## unmodified HfO$_{2}$(001) in the monoclinic phase, ordered monolayer of the amine C12H27N (R-NH2 → RNH2*, R = dodecyl), molecules packed at 3.79 per nm², 1 to a cell
BEEF-vdW on rev-vdW-DF2 geometries results
remark: not checked against measurements
reaction energy per molecule (from the uncoated surface and the gas, negative if favourable): -1.93 eV

## Ge(100)-(2×1), with one H on each dimer atom, ordered monolayer of the alkene C4H8 (Ge-H* + R-CH=CH2 → Ge-CH2CH2R*, R = ethyl), 3.13 molecules per nm², 1 per cell
rev-vdW-DF2 results
mean number of bonds to the surface: 1 per molecule
bond length from the molecule's C to the surface's Ge: 2.00 Å